DFT results

Calculations on gaseous Ir(iPr-amd)(C2H4) (name: (N,N'-diisopropylacetamidinato)(ethylene)iridium) with ωB97M-V//ωB97X-D3(BJ) yield a change in the cation's energy on relaxing from the neutral's geometry of -0.32 eV.